HSE06 predicts that Cr in an interstitial position (Cr$_\text{i}$) in diamond cubic elemental silicon (charge +1, spin 5/2, about Td symmetry, nucleus: Si with 4 Si at 2.35 to 2.36 Å, 4.53 Å from the atom with the most spin, mean of 12 alike) (remark: the isotropic part lacks core polarization) has a ²⁹Si principal hyperfine coupling constant (smallest in magnitude) of -1.92 MHz, a ²⁹Si hyperfine parameter A$_2$ (principal values ordered by magnitude) of -2.05 MHz and a silicon-29 hyperfine interaction along the principal axis of strongest coupling of -2.57 MHz.